Q: What does r2SCAN on HSE06 geometries give for a defect pair of Si-site Mg and H in an interstitial position in 4H-SiC (4H polytype, charge +1, spin 1, on the quasi-cubic site of Si, about Cs symmetry) (remark: such values missed their lab check; not corrected for spin contamination; values under 150 MHz may be the supercell's)?
A: The zero-field splitting D (spin-spin part only) is 1376 MHz and the size of the zero-field splitting E (spin-spin part only) is 131 MHz.

Task: estimate the HSE06 hybrid DFT result for O-site C in low quartz (SiO2) (charge 0, spin 1, about C1 symmetry) (remark: such values missed their lab check; not corrected for spin contamination).
Answer: zero-field splitting D (spin-spin part only) 23475 MHz and size of the zero-field splitting E (spin-spin part only) 212 MHz